Computed values

Q: What does r2SCAN on r2SCAN+rVV10 geometries give for a surface Al atom (bonded to 3 N, and to O of the adsorbate; level with the adsorbate-free surface's top heavy atom; Al-N 1.87 to 1.90 Å, Al-adsorbate O 1.88 Å; one of 3 alike) beside intact adsorbed Mo(CO)6 on clean AlN(10-10) (coverage 1.08 per nm²) (remark: a bond of the surface opens)?
A: The Bader atomic charge q(Al) in the electronic ground state is 2.43 e, the Bader charge of Al with the core hole (hole charge included) is 2.71 e and the range of initial-state Al 2p3/2 core-level shifts among like atoms (max − min) is 0.63 eV.